First-principles data

4H-SiC, O(C)-N(C) associate, 4H polytype, charge 0, spin 1/2, on the hexagonal site of C and the quasi-cubic site of C, about Cs symmetry, nucleus: Si with 2 C at 1.87 Å and 1 Si at 2.47 Å, with the most spin by r2SCAN on HSE06 geometries (remark: this charge is never the stable one; the isotropic part lacks core polarization) → Fermi-contact hyperfine coupling a for silicon-29 -719 MHz, silicon-29 dipolar hyperfine coupling constant (A∥ − A_iso)/2 -59.0 MHz
Si, V(Si)-Ge(Si) associate, charge -1, spin 3/2, about C3v symmetry, nucleus: Si with 4 Si at 2.36 to 2.37 Å, 3.94 Å from the atom with the most spin, mean of 6 alike by DD-PBE0 on HSE06 geometries (remark: the ground state is unsure; the isotropic part lacks core polarization) → Fermi-contact hyperfine coupling a for silicon-29 -8.09 MHz, silicon-29 dipolar hyperfine coupling constant (A∥ − A_iso)/2 -1.40 MHz
quartz (SiO2) (P3221), H(i)-N(O) associate, charge -1, spin 1/2, about C1 symmetry, nucleus: Si with 4 O at 1.59 to 1.62 Å, 3.85 Å from the atom with the most spin by DD-PBE0 on HSE06 geometries (remark: this charge is never the stable one; the isotropic part lacks core polarization) → Fermi-contact hyperfine coupling a for silicon-29 -47.7 MHz, silicon-29 dipolar hyperfine coupling constant (A∥ − A_iso)/2 -2.27 MHz
β-Si3N4 (P63/m), Ti on Si's site next to a vacancy of N, charge -3, spin 1, on the N site with 3 Si at a mean 1.74 Å, about Cs symmetry, nucleus: Si with 4 N at 1.67 to 1.77 Å, 2.95 Å from the atom with the most spin, mean of 2 alike by r2SCAN on HSE06 geometries (remark: the ground state is unsure; the isotropic part lacks core polarization) → Fermi-contact hyperfine coupling a for silicon-29 -9.96 MHz, silicon-29 dipolar hyperfine coupling constant (A∥ − A_iso)/2 0.56 MHz